Computed values

An O substitutional on N (site 3 of 3) in Ti4VC2N3 (R3m) (1 in 12) was studied in PBEsol, where its density of states within about 0.4 eV of the Fermi energy equals 0.378 states/eV per atom.
Within PBEsol, a Ti substitutional on Zr in HfZrMoZn (P4mm) (1 in 8) is found to have a density of states within about 0.4 eV of the Fermi energy of 0.836 states/eV per atom.
Within HSE06, a neutral vacancy on the Pt sublattice in BaPtGa3 (I4mm) (25-atom cell) is found to have a density of states within about 0.4 eV of the Fermi energy of 0.390 states/eV per atom.
BaMg4Pd (Pmma) was studied in optB88-vdW, where its density of states within about 0.4 eV of the Fermi energy equals 0.601 states/eV per atom.
Within HSE06, a neutral vacancy on the Hf sublattice in HfTiMo2N2 (Pm) (24-atom cell) is found to have a density of states within about 0.4 eV of the Fermi energy of 0.274 states/eV per atom.
Neutral antisite Ir on the Ni sublattice in Y2IrNi (P4/mmm) (32-atom cell) was studied in PBEsol, where its density of states within about 0.4 eV of the Fermi energy equals 0.529 states/eV per atom.
Within HSE06, Ti substituting for Sc in ScZrCoGe2 (C2/m) (25% Ti) is found to have a density of states within about 0.4 eV of the Fermi energy of 0.383 states/eV per atom.
Within optB88-vdW, Zr2Nb2WC5 (Cm) is found to have a density of states within about 0.4 eV of the Fermi energy of 0.316 states/eV per atom.
A Zr substitutional on vanadium in V2SiO5 (I41/amd) (1 in 8) was studied in PBEsol (remark: doubtful: the moment doesn't fit the electron count, so bands are partly filled on this k-mesh), where its density of states within about 0.4 eV of the Fermi energy equals 0.552 states/eV per atom, its spin polarization around the Fermi energy equals 78.11 %, its net μ_spin per cell equals 12.6 μB and its maximum local spin moment equals 1.581 μB.
C substituting for N in LaIrSiN (P4/nmm) (1 in 8) was studied in PBEsol, where its density of states within about 0.4 eV of the Fermi energy equals 0.330 states/eV per atom.
Within rVV10, a Sn substitutional on Ge in Sc4Ge3 (I-43d) (16.7% Sn) is found to have a density of states within about 0.4 eV of the Fermi energy of 0.558 states/eV per atom.
Within r2SCAN, an As substitutional on Si in Ca2Pt6Si3 (P31m) (1 in 9) is found to have a density of states within about 0.4 eV of the Fermi energy of 0.370 states/eV per atom.
A Sc substitutional on La in La2RhCo3As4 (P-4m2) (25% Sc) was studied in LDA, where its density of states within about 0.4 eV of the Fermi energy equals 0.626 states/eV per atom, its spin polarization around the Fermi energy equals 3.35 %, its net μ_spin per cell equals 1.141 μB and its maximum local spin moment equals 0.501 μB.
Within r2SCAN, InAlPSb (P21/m) is found to have a density of states within about 0.4 eV of the Fermi energy of 0.320 states/eV per atom.
A neutral vacancy on the Cu sublattice (site 3 of 3) in YZr2Cu9 (R-3m) (36-atom cell) was studied in HSE06 (remark: doubtful: the average over energy may be far from the value at the Fermi level itself, and can even change the other way), where its density of states within about 0.4 eV of the Fermi energy equals 0.510 states/eV per atom.
Within rev-vdW-DF2, Zr2PtPdAl2 (P-6m2) is found to have a density of states within about 0.4 eV of the Fermi energy of 0.610 states/eV per atom.